Calculated properties

Q: What does PET-MAD-S 1.6 (machine-learned potential) give for Al4NbTi (space group F-43m, #216) (remark: without LO-TO splitting)?
A: The maximum zone-center phonon frequency (no LO-TO splitting) is 577 cm^-1.

Task: estimate the r2SCAN+D3(BJ)-ATM result for CdMg2O4Zn (space group P-4m2, #115).
Answer: harmonic average of the effective mass of holes over crystal directions 0.863 m_e

Q: What does GGA-PBEsol give for Br4KRbTl2 (space group P2/m, #10)?
A: The one-third of the trace of the high-frequency dielectric tensor is 3.560 and the directionally averaged long-wavelength refractive index is 1.887.

Task: estimate the GGA-PBEsol result for CuSnTiZn (space group Pmmm, #47).
Answer: polycrystalline shear wave velocity 2.909 km/s and Debye temperature from elastic constants 385.8 K

Q: What does HSE give for MgS2Zn (space group I4_1/amd, #141)?
A: The computed VBM–CBM gap is 2.0 eV.

Q: What does HSE06+D3(BJ) give for MoS8SnTiV (space group P2/m, #10)?
A: The computed VBM–CBM gap is 0.0 eV.

Task: estimate the WC result for Ga3Ge2Mg6Si (space group C2, #5).
Answer: density of states N(E) averaged over approximately EF ± 0.4 eV 0.230 states/eV per atom

Q: What does GGA-PBEsol give for zinc metastannate (space group R32, #155)?
A: The Debye temperature from elastic constants is 428.6 K.

Q: What does HSE give for KIrS2 (space group R3m) (+1.5% uniaxial strain along [0001])?
A: The mean ε_trans is -0.240 %.

Q: What does MACE-MPA-0+D3(BJ) (machine-learned potential) give for 2H-WSe2 (space group P63/mmc) (+1% uniaxial strain along [11-20], other dimensions held)?
A: The E(ε) − E(0) is 1.207 meV/atom and the σ_uniaxial (tensile > 0) is 1.838 GPa.

Q: What does DFT-LDA give for O3-sodium cobalt oxide (under biaxial strain of +2% in the (0001) plane)?
A: The V/N is 9 Å³/atom.

Task: estimate the r²SCAN result for tetragonal IrV (under biaxial strain of -0.5% in the (100) plane).
Answer: computed VBM–CBM gap 0.0 eV